polar o-phase (Pca21) HfO2 (011) film with 6 layers of metal ions and vacuum on both sides, polar axis along c, 3 H2O adsorbed on each surface and 1 H⁺ transferred from the positive to the negative surface per 37 Å² cell; HSE06 on r2SCAN+rVV10 geometries (remark: not checked against measurements; some molecules are loosely bound and turn easily; sensitive to the arrangement of H); E_vac at the face with positive polarisation charge referenced to E_vac at the face with negative polarisation charge -0.14 eV; change in ionization potential relative to the bare film (from the bulk VBM, averaged over both surfaces) -0.04 eV
polar o-phase (Pca21) Hf0.5Zr0.5O2 (001) film with 6 layers of metal ions and vacuum on both sides, polar axis c, Hf and Zr in alternate planes, at -3% biaxial strain, with 1 × (OH⁻ added on the positive face and H⁺ added on the negative face) per 25 Å² cell; LDA on r2SCAN+rVV10 geometries (remark: not checked against measurements; sensitive to the arrangement of H); E_vac at the face with positive polarisation charge referenced to E_vac at the face with negative polarisation charge -0.62 eV
a free-standing (001) film of 6 cation layers cut from polar orthorhombic (Pca21) ZrO2, polar axis c, with 1 × (Cl⁻ added on the positive face and H⁺ added on the negative face) per 27 Å² cell; r2SCAN on r2SCAN+rVV10 geometries (remark: not checked against measurements; sensitive to the arrangement of H); E_vac at the face with positive polarisation charge referenced to E_vac at the face with negative polarisation charge 0.31 eV